crystal  method  distance to the nearest Pt atom (at its lowest site) [Å]  height above the clean surface's outermost atom (at its lowest site) [Å]  Bader charge (at its lowest site) [e]  magnitude of its Hirshfeld spin moment (at its lowest site) [μB]  energy in the hcp hollow less that in the fcc hollow [eV]
a single Ir adatom on Pt(111)  r2SCAN+rVV10  2.43  1.67  0.13  1.36  0.235